Computed values

According to DFT-HSE06, O_i point defect near the interface of a-Al₂O₃ on a-InGa₃Zn₂O₈ (1.2 Å into the amorphous Al2O3 from interface 2, bonded to 1 Ga + 1 O + 1 Zn at charge +2, bonded to 2 Al + 1 Zn at charge -2, Fermi level at the VBM of amorphous InGa3Zn2O8, against O2 molecules) (remark: one site in one model; not checked against measurements) has a formation energy of the defect with charge q = -1 of 3.14 eV.
According to r²SCAN+rVV10//rev-vdW-DF2, cyclo[CCCHCHCHCHCHCH] on Si-terminated IrSi(011) (axes b < a < c) (remark: the same calculation in rev-vdW-DF2 missed its lab check) has a formation energy referenced to gas-phase CH₄ and H₂ of 10.63 eV.
At the RPBE//rev-vdW-DF2 level, CH₂C/Pt(111) (remark: the same calculation in rev-vdW-DF2 missed its lab check) shows a formation energy referenced to gas-phase CH₄ and H₂ of 2.38 eV.
According to rev-vdW-DF2, an adsorbed H atom on Ru(0001) in the presence of preadsorbed ethylcyclopentadienyl (1.3 nm⁻²) (1.59 nm² cell) (remark: this method missed its lab check on clean surfaces) has a ΔEf (vs. H₂(g)) of -0.57 eV.
At the optB88-vdW//rev-vdW-DF2 level, CH₂NCHC adsorbed on CoSi(100) exposing both Co and Si atoms (remark: the same calculation in rev-vdW-DF2 missed its lab check) shows a ΔEf (vs. CH₄(g), NH₃(g), H₂(g)) of 4.01 eV.
At the HSE06 (relaxed in HSE06) level, nitrogen substituting for oxygen in amorphous indium gallium oxide with In:Ga = 1:5 (at an O site originally bonded to Ga at 1.84 Å, Ga at 1.90 Å, Ga at 1.98 Å, Fermi level at the conduction band minimum, against ½N2 and ½O2) (remark: a learned potential made the glass; not checked against measurements, and a related check on crystals missed; one site in one model; includes a lasting rearrangement of the glass) shows a formation energy at charge -1 of 3.38 eV.
At the RPBE//rev-vdW-DF2 level, BH/Mo(111) (remark: the same calculation in rev-vdW-DF2 missed its lab check) shows a formation energy referenced to gas-phase BH₃ and H₂ of -1.54 eV.
At the RPBE//rev-vdW-DF2 level, SiCl₂OH on tetragonal MoSi₂(112) with Si termination (remark: the same calculation in rev-vdW-DF2 missed its lab check) shows a ΔE_form (ref. H₂O(g), SiH₄(g), HCl(g), H₂(g)) of -2.28 eV.
At the RPBE//rev-vdW-DF2 level, SiH3SiHSiH3 adsorbed on Si-terminated C49-TiSi2(021) (axes a < c < b) (remark: the same calculation in rev-vdW-DF2 missed its lab check) shows a formation energy referenced to gas-phase SiH₄ and H₂ of -0.14 eV.
According to r²SCAN+rVV10//rev-vdW-DF2, CHNH adsorbed on Al-terminated θ-CuAl2(001) (remark: the same calculation in rev-vdW-DF2 missed its lab check) has a ΔEf (vs. CH₄(g), NH₃(g), H₂(g)) of 1.00 eV.
According to rev-vdW-DF2, CH3C(N)NCCH2 adsorbed on Cu(111) (remark: this method missed its lab check) has a ΔEf (vs. CH₄(g), NH₃(g), H₂(g)) of 6.33 eV.
According to rev-vdW-DF2, Nb(CH3NCH2)(N(CH3)2) adsorbed on Si-terminated NbSi2(10-12) (remark: this method missed its lab check) has a formation energy (reference phases: Nb(s), CH₄(g), NH₃(g), H₂(g)) of 1.77 eV.
According to RPBE//rev-vdW-DF2, RhCl(PF₃)* on I-precovered Rh(111), 4.0 I nm⁻² (1.01 nm² cell) (remark: the same calculation in rev-vdW-DF2 missed its lab check on clean surfaces) has a ΔE_form, energy zero set by solid Rh and HCl, HF, PH₃ and H₂ gases of -1.38 eV and an adsorption energy difference from the bare surface (positive if weaker) of 0.46 eV.
According to DFT-HSE06, F on O's site in amorphous In2O3 (at an O site originally bonded to In at 2.13 Å, In at 2.14 Å, In at 2.31 Å, In at 2.34 Å, Fermi level at the conduction band minimum, against ½F2 and ½O2) (remark: a learned potential made the glass; not checked against measurements; one site in one model; the ion has left its site, so it's more like an interstitial near a neutral vacancy) has a formation energy at charge -1 of -0.11 eV.
At the HSE06 (relaxed in HSE06) level, F on O's site in amorphous Ga-Zn oxide (Ga:Zn = 1:5) (at an O site originally bonded to Ga at 1.80 Å, Ga at 1.82 Å, Zn at 1.96 Å, Fermi level at the conduction band minimum, against ½F2 and ½O2) (remark: a learned potential made the glass; not checked against measurements; one site in one model; the ion has left its site, so it's more like an interstitial near a neutral vacancy) shows a formation energy at charge -1 of 0.42 eV.
At the r²SCAN+rVV10//rev-vdW-DF2 level, W((CH3)3CN)(N(CH3)2) adsorbed on Si-terminated tetragonal WSi2(112) (remark: the same calculation in rev-vdW-DF2 missed its lab check) shows a formation energy (reference phases: W(s), CH₄(g), NH₃(g), H₂(g)) of 3.37 eV.
According to r²SCAN+rVV10//rev-vdW-DF2, SiI(ads) on TaSi₂(101̄2) with Si termination (remark: the same calculation in rev-vdW-DF2 missed its lab check) has a ΔEf (vs. SiH₄(g), HI(g), H₂(g)) of -1.70 eV.
According to r²SCAN+rVV10//rev-vdW-DF2, SiHI adsorbed on Si-terminated PtSi(011) (axes b < a < c) (remark: the same calculation in rev-vdW-DF2 missed its lab check) has a ΔEf (vs. SiH₄(g), HI(g), H₂(g)) of -1.50 eV.
According to r²SCAN+rVV10//rev-vdW-DF2, AlO/W(110) (remark: the same calculation in rev-vdW-DF2 missed its lab check) has an E_f [reference phases: Al(s), H₂O(g), H₂(g)] of -2.13 eV.
At the DFT-HSE06 level, O-vacancy defect in a-In-Ga-Zn-O of metal composition In:Ga:Zn = 4:2:3 (atomic) (mean over 5 sites with 1 In + 1 Ga + 1 Zn around the O site, Fermi level at the conduction band minimum, against ½O2) (remark: a learned potential made the glass; not checked against measurements; some of its traps are shallow in r2SCAN, and may ionise in a larger cell) shows a formation energy at charge 0 of 3.47 eV.
According to DFT-r2SCAN, Cl on O's site in amorphous InGaZnO4 (cooled at 270 K/ps) (at an O site originally bonded to Ga at 1.82 Å, In at 2.14 Å, In at 2.32 Å, Fermi level at the conduction band minimum, against ½Cl2 and ½O2) (remark: a learned potential made the glass; not checked against measurements; one site in one model; in a larger cell the conduction band may take its electrons; includes a lasting rearrangement of the glass) has a formation energy at charge -1 of 2.63 eV.
At the r²SCAN+rVV10//rev-vdW-DF2 level, NH adsorbed on the O-precovered (10.7 nm⁻²), Al/Ni-terminated NiAl(110) surface (0.94 nm² cell) (remark: the same calculation in rev-vdW-DF2 missed its lab check on clean surfaces; the surface itself rearranges; the layer rearranges into a higher form than its reference, and a lower one may exist) shows a formation energy referenced to gas-phase NH₃ and H₂ of -0.29 eV and an adsorption energy difference from the bare surface (positive if weaker) of 0.06 eV.
At the r²SCAN+rVV10//rev-vdW-DF2 level, MoO₂NBr/β-Mo₂N(001) (mixed Mo/N termination) (remark: the same calculation in rev-vdW-DF2 missed its lab check) shows a ΔE_form, energy zero set by solid Mo and HBr, NH₃, H₂O and H₂ gases of -4.20 eV.
At the rev-vdW-DF2 level, CH₃C(CH)(CH₃)NH₂/Co(0001) (remark: this method missed its lab check) shows a ΔEf (vs. CH₄(g), NH₃(g), H₂(g)) of 2.39 eV.